Q: What does HISS give for V_O with added H near the a-Al2O3/a-In3GaZn2O8 interface (in the amorphous Al2O3, 5.2 Å away from interface 1) (remark: one site in one model; one charge is only metastable; the passivant doesn't stay bonded at the defect; includes a wider rearrangement of the stack; the same calculation in HSE06 missed its lab check)?
A: The transition level above valence band of amorphous In3GaZn2O8 (+3/+1) is 3.48 eV.

Q: What does TASK give for oxygen vacancy (V_O) close to the interface between amorphous HfO2 and amorphous In3GaZn2O8 (0.5 Å from interface 1 in a-In3GaZn2O8, coordinated by 1 Ga, 1 Hf and 1 Zn) (remark: one site in one model; a metastable level in HSE06; the glass itself may hold the carrier; a lower structure may be missing; the same calculation in HSE06 missed its lab check)?
A: The transition level above valence band of amorphous In3GaZn2O8 (+2/+1) is 1.62 eV.